Calculated properties

[DFT-r2SCAN] FrLiAmO₃ (Cmcm): states at Fermi level with spin-orbit coupling = 0.27 per eV per atom
[DFT-r2SCAN] Mg6Sb2N (Fm-3m): states at Fermi level with spin-orbit coupling = 0.49 per eV per atom
[DFT-r2SCAN] LaPtIn₅ (P4/mmm): states at Fermi level with spin-orbit coupling = 0.40 per eV per atom
[DFT-r2SCAN] YbPt2Si (Pnma): states at Fermi level with spin-orbit coupling = 1.53 per eV per atom
[DFT-r2SCAN] Y₂HfRh₃ (P3̄m1): states at Fermi level with spin-orbit coupling = 0.59 per eV per atom, cohesive energy with spin-orbit coupling = 5.85 eV/atom
[DFT-r2SCAN] Ni₅Ga₂Sb (I4/mmm): states at Fermi level with spin-orbit coupling = 0.47 per eV per atom
[DFT-r2SCAN] V₂MoPt (P4/mmm): states at Fermi level with spin-orbit coupling = 0.91 per eV per atom
[DFT-r2SCAN] Ce₂PaO₆ (P3̄m1): states at Fermi level with spin-orbit coupling = 0.61 per eV per atom
[DFT-r2SCAN] HfCo₅P₂ (Immm): states at Fermi level with spin-orbit coupling = 0.51 per eV per atom, cohesive energy with spin-orbit coupling = 4.99 eV/atom
[DFT-r2SCAN] TaNiB₃ (Cmcm): states at Fermi level with spin-orbit coupling = 0.39 per eV per atom, cohesive energy with spin-orbit coupling = 6.65 eV/atom
[DFT-r2SCAN] Zr₃FeIr₂Ga₂Al (Cm): states at Fermi level with spin-orbit coupling = 0.27 per eV per atom
[r2SCAN+rVV10] InZrTe2 (P-3m1): states at Fermi level with spin-orbit coupling = 0.40 per eV per atom